* Mg3Cu8Zn (Cm), neutral Zn-on-Cu antisite (site 2 of 6), 36-atom cell: r2SCAN+D3(BJ) density of states within about 0.4 eV of the Fermi level 0.360 states/eV per atom
* La3Pt2Cu4 (001) (#12), 8.0 Å slab: MACE-MPA-0 (machine-learned potential) surface energy 0.81 J/m²